Computed values

crystal & space group & theory & result \\
\hline
NiRhIrPd & #99 & DFT-r2SCAN & Pd 4d orbital occupancy per atom 9.3; band center ε_4d − E$_{F}$ of occupied Pd states -3.12 eV \\
Fr$_{3}$LaBr$_{6}$ & #84 & r2SCAN+rVV10 & La 5d orbital occupancy per atom 1.7; La 4f orbital occupancy per atom 0.2; centre of gravity of the occupied La 4f states with respect to the top of the valence band -0.46 eV; Br 4p orbital occupancy per atom 5.6; centre of gravity of the occupied Br 4p states with respect to the top of the valence band -0.78 eV \\
Na$_{3}$In$_{3}$SnS$_{8}$ & #166 & DFT-r2SCAN & S 3p orbital occupancy per atom 4.8; centre of gravity of the occupied S 3p states with respect to the top of the valence band -1.68 eV \\
C$_{7}$H$_{5}$Cl$_{2}$FN$_{2}$O$_{3}$ & #2 & r2SCAN+rVV10 & N 2p orbital occupancy per atom 3.9; centre of gravity of the occupied N 2p states with respect to the top of the valence band -4.87 eV; Cl 3p orbital occupancy per atom 5.0; centre of gravity of the occupied Cl 3p states with respect to the top of the valence band -3.51 eV; F 2p orbital occupancy per atom 5.2; centre of gravity of the occupied F 2p states with respect to the top of the valence band -6.22 eV \\
LaMg4Ge2 & P42/mnm & DFT-r2SCAN & Ge 4p orbital occupancy per atom 3.9; band center ε_4p − E$_{F}$ of occupied Ge states -2.69 eV \\
La$_{2}$Ni$_{3}$OsSi$_{4}$ & #115 & DFT-r2SCAN & Os 5d orbital occupancy per atom 7.2; band center ε_5d − E$_{F}$ of occupied Os states -2.88 eV; Si 3p orbital occupancy per atom 2.9; band center ε_3p − E$_{F}$ of occupied Si states -3.52 eV \\
PbMgBr$_{4}$ & #10 & r2SCAN+rVV10 & Pb 6s orbital occupancy per atom 2.0; centre of gravity of the occupied Pb 6s states with respect to the top of the valence band -6.59 eV; Pb 6p orbital occupancy per atom 1.4; Br 4p orbital occupancy per atom 5.5; centre of gravity of the occupied Br 4p states with respect to the top of the valence band -2.07 eV \\
Nb4InC2Bi & P-6m2 & DFT-r2SCAN & Nb 4d orbital occupancy per atom 4.1; band center ε_4d − E$_{F}$ of occupied Nb states -3.12 eV; In 5s orbital occupancy per atom 1.1; band center ε_5s − E$_{F}$ of occupied In states -5.80 eV; In 5p orbital occupancy per atom 2.1; band center ε_5p − E$_{F}$ of occupied In states -2.94 eV \\
PdAu2 & C2/m & DFT-r2SCAN & Pd 4d orbital occupancy per atom 9.5; band center ε_4d − E$_{F}$ of occupied Pd states -2.03 eV; Au 5d orbital occupancy per atom 9.7; band center ε_5d − E$_{F}$ of occupied Au states -4.05 eV \\
La$_{3}$CoAg & #62 & DFT-r2SCAN & La 5d orbital occupancy per atom 2.3; band center ε_5d − E$_{F}$ of occupied La states -1.52 eV; La 4f orbital occupancy per atom 0.2; band center ε_4f − E$_{F}$ of occupied La states -1.50 eV; Co 3d orbital occupancy per atom 7.9; band center ε_3d − E$_{F}$ of occupied Co states -1.85 eV \\
BaSrMgWO$_{6}$ & #216 & DFT-r2SCAN & Ba 5p orbital occupancy per atom 5.9; centre of gravity of the occupied Ba 5p states with respect to the top of the valence band -10.13 eV; W 5d orbital occupancy per atom 3.1; centre of gravity of the occupied W 5d states with respect to the top of the valence band -4.09 eV; O 2p orbital occupancy per atom 5.1; centre of gravity of the occupied O 2p states with respect to the top of the valence band -2.08 eV \\
NaSO$_{2}$ & #13 & DFT-r2SCAN & S 3p orbital occupancy per atom 2.5; centre of gravity of the occupied S 3p states with respect to the top of the valence band -5.55 eV; O 2p orbital occupancy per atom 4.8; centre of gravity of the occupied O 2p states with respect to the top of the valence band -4.38 eV \\
Ca$_{2}$Au$_{2}$ZnIn$_{3}$ & #8 & DFT-r2SCAN & In 5p orbital occupancy per atom 2.7; band center ε_5p − E$_{F}$ of occupied In states -2.74 eV \\
BaLa3Au4 & Pm & DFT-r2SCAN & Ba 5p orbital occupancy per atom 5.9; band center ε_5p − E$_{F}$ of occupied Ba states -13.89 eV; La 5d orbital occupancy per atom 2.3; band center ε_5d − E$_{F}$ of occupied La states -2.17 eV; La 4f orbital occupancy per atom 0.2; band center ε_4f − E$_{F}$ of occupied La states -2.30 eV \\
KYGeS4 & P21 & r2SCAN+rVV10 & K 3p orbital occupancy per atom 6.0; centre of gravity of the occupied K 3p states with respect to the top of the valence band -12.79 eV; Y 4d orbital occupancy per atom 1.7; Ge 4s orbital occupancy per atom 1.1; centre of gravity of the occupied Ge 4s states with respect to the top of the valence band -9.81 eV; Ge 4p orbital occupancy per atom 2.2 \\
ScHfGa$_{2}$ & #123 & DFT-r2SCAN & Sc 3d orbital occupancy per atom 1.9; band center ε_3d − E$_{F}$ of occupied Sc states -1.76 eV; Hf 5d orbital occupancy per atom 3.1; band center ε_5d − E$_{F}$ of occupied Hf states -2.21 eV; Ga 4s orbital occupancy per atom 1.1; band center ε_4s − E$_{F}$ of occupied Ga states -6.76 eV \\
CoCuAs & #129 & DFT-r2SCAN & Co 3d orbital occupancy per atom 8.0; band center ε_3d − E$_{F}$ of occupied Co states -2.02 eV; Cu 3d orbital occupancy per atom 9.7; band center ε_3d − E$_{F}$ of occupied Cu states -3.13 eV; As 4s orbital occupancy per atom 1.7; band center ε_4s − E$_{F}$ of occupied As states -12.23 eV \\
PdV$_{2}$Te$_{6}$ & #12 & r2SCAN+rVV10 & Te 5p orbital occupancy per atom 4.2; band center ε_5p − E$_{F}$ of occupied Te states -2.80 eV \\
Zn$_{2}$FeWO$_{6}$ & #14 & r2SCAN+U & Zn 3d orbital occupancy per atom 9.9; centre of gravity of the occupied Zn 3d states with respect to the top of the valence band -5.79 eV; Fe 3d orbital occupancy per atom 6.1; centre of gravity of the occupied Fe 3d states with respect to the top of the valence band -3.24 eV; W 5d orbital occupancy per atom 3.0; centre of gravity of the occupied W 5d states with respect to the top of the valence band -5.75 eV \\
V$_{6}$MoRh & #65 & DFT-r2SCAN & V 3d orbital occupancy per atom 3.9; band center ε_3d − E$_{F}$ of occupied V states -1.53 eV; Mo 4d orbital occupancy per atom 5.5; band center ε_4d − E$_{F}$ of occupied Mo states -2.31 eV; Rh 4d orbital occupancy per atom 8.2; band center ε_4d − E$_{F}$ of occupied Rh states -3.72 eV \\
LiPt$_{2}$Al & #139 & DFT-r2SCAN & Pt 5d orbital occupancy per atom 9.1; band center ε_5d − E$_{F}$ of occupied Pt states -3.74 eV; Al 3p orbital occupancy per atom 2.3; band center ε_3p − E$_{F}$ of occupied Al states -4.34 eV \\
RuPd$_{3}$Pt$_{12}$ & #123 & DFT-r2SCAN & Ru 4d orbital occupancy per atom 7.1; band center ε_4d − E$_{F}$ of occupied Ru states -3.04 eV; Pd 4d orbital occupancy per atom 9.2; band center ε_4d − E$_{F}$ of occupied Pd states -2.83 eV; Pt 5d orbital occupancy per atom 8.9; band center ε_5d − E$_{F}$ of occupied Pt states -3.41 eV \\
La$_{2}$ScRhPd$_{2}$Sn$_{3}$ & #38 & DFT-r2SCAN & Rh 4d orbital occupancy per atom 8.4; band center ε_4d − E$_{F}$ of occupied Rh states -2.46 eV; Pd 4d orbital occupancy per atom 9.3; band center ε_4d − E$_{F}$ of occupied Pd states -3.36 eV; Sn 5s orbital occupancy per atom 1.3; band center ε_5s − E$_{F}$ of occupied Sn states -7.51 eV \\
Pd$_{2}$ZrGa & #59 & DFT-r2SCAN & Ga 4p orbital occupancy per atom 2.4; band center ε_4p − E$_{F}$ of occupied Ga states -3.12 eV \\